| compound | system | method | remark | result |
|---|---|---|---|---|
| pristine (111) facet of Ag | ordered monolayer of the thiol C6HF5S (R-SH → RS* + ½ H2, R = pentafluorophenyl), 2.78 molecules/nm², 1 per cell | BEEF-vdW on rev-vdW-DF2 geometries | not checked against measurements; without the metal adatoms that real thiolates bind | monolayer formation energy per molecule from the uncoated substrate and the vapor (negative values favorable) -0.71 eV |
| lanthanum-doped HfO2 in the polar Pca2_1 phase, La on 6.25% of cation sites with compensating V_O on 1.56% of O sites | (111) growth plane, 0% biaxial strain, disorder represented by a single quasi-random Hf30La2O63 supercell | r2SCAN+rVV10 | - | mean polar displacement of the anions from their fluorite sites 0.276 angstrom |